Calculated properties

r2SCAN run on cubic Rh2AuGe [Fm-3m], on the lattice of Rh2CuGe finished: mean nearest-neighbour distance = 2.569 angstrom, ⟨d⟩ from the Au site to its 8 NNs = 2.569 angstrom
r2SCAN run on rhombohedral Mg2Zn3SSe4 [R3m], +3% biaxial strain in the (10-10) plane, other dimensions held finished: mean nearest-neighbour distance = 2.487 angstrom, distance from zinc to the closest atom in its first coordination shell = 2.376 angstrom, maximum first-shell bond length around zinc = 2.526 angstrom
HSE06 run on trigonal MgHg2Zn3Te6 [P3m1], -3.6% biaxial strain in the (10-10) plane, other dimensions held finished: mean nearest-neighbour distance = 2.647 angstrom, distance from mercury to the closest atom in its first coordination shell = 2.741 angstrom, maximum first-shell bond length around mercury = 2.749 angstrom
r2SCAN run on hexagonal Mo4NiGaC2 [P-6m2], on the lattice of V4NiGaC2 finished: mean nearest-neighbour distance = 2.175 angstrom, ⟨d⟩ from the Mo site to its 3 NNs = 2.048 angstrom
r2SCAN run on trigonal GaAlPSb [P3m1], +3.38% shear strain between [0001] and [11-20] finished: mean nearest-neighbour distance = 2.449 angstrom, distance from gallium to the closest atom in its first coordination shell = 2.465 angstrom, maximum first-shell bond length around gallium = 2.650 angstrom
PBEsol run on hexagonal BaCo3Ni2 [P6/mmm], on the lattice of BaRh3Ni2 finished: mean nearest-neighbour distance = 2.606 angstrom, ⟨d⟩ from the Co site to its 8 NNs = 2.591 angstrom
r2SCAN run on orthorhombic Zn8SeTe7 [Pmm2], +2.4% shear strain between [100] and [001] finished: mean nearest-neighbour distance = 2.595 angstrom, distance from zinc to the closest atom in its first coordination shell = 2.493 angstrom, maximum first-shell bond length around zinc = 2.661 angstrom
PBEsol run on tetragonal AgAlGeS4 [I-4], +2% uniaxial strain along [001], other dimensions held finished: mean nearest-neighbour distance = 2.287 angstrom, distance from sulfur to the closest atom in its first coordination shell = 2.246 angstrom, maximum first-shell bond length around sulfur = 2.502 angstrom
r2SCAN run on tetragonal Ba2SrAlO [P4/mmm], on the lattice of Ba2SrInO finished: mean nearest-neighbour distance = 2.892 angstrom, ⟨d⟩ from the Al site to its 12 NNs = 3.832 angstrom
rev-vdW-DF2 run on rhombohedral CaGe2P2 [R-3m], on the lattice of SrGe2P2 finished: mean nearest-neighbour distance = 2.631 angstrom, ⟨d⟩ from the Ca site to its 6 NNs = 2.942 angstrom
PBEsol run on rhombohedral Co3Sn4 [R-3m], on the lattice of Rh3Sn4 finished: mean nearest-neighbour distance = 2.742 angstrom, ⟨d⟩ from the Co site to its 8 NNs = 2.774 angstrom
r2SCAN run on monoclinic sodium pyrosilicate (Na6Si2O7) [P2/c], on the lattice of Ag6Si2O7 finished: mean nearest-neighbour distance = 1.881 angstrom, average distance from the Na site to the atoms in its nearest-neighbour shell = 2.299 angstrom